DFT results

With DFT (r2SCAN), we obtain for C on Ga's site in alpha-Ga2O3 (R-3c) (charge +1, C relaxed off the site) an on-site force constant of C (softest direction) of 22.8 eV/Å², an on-site force constant of C (intermediate direction) of 64.6 eV/Å² and an on-site force constant of C (stiffest direction) of 64.6 eV/Å².